Simulation summary

Mg$_2$CdZnS$_4$ in R3m, No. 160, Cl at the S position (next to 3 Mg and 1 Zn), 1/16 substitution | PET-OMat-S (machine-learned potential) | substitution energy 0.18 eV